{"formula": "diamond-cubic Ge", "sg": "Fd-3m, cubic", "case": "complex of sulfur on a lattice site and an interstitial hydrogen atom, using measured cell parameters, net charge +1", "xc": "r2SCAN", "Bader charge of Ge (mean over 4 atoms 2.6 Å from the defect's centre) [e]": 0.25, "Bader charge of Ge (mean over 7 atoms 4.0 Å from the defect's centre) [e]": 0.00, "Bader charge of Ge (mean over 3 atoms 4.2 Å from the defect's centre) [e]": 0.03, "Bader charge of Ge (mean over 3 atoms 4.8 Å from the defect's centre) [e]": 0.01}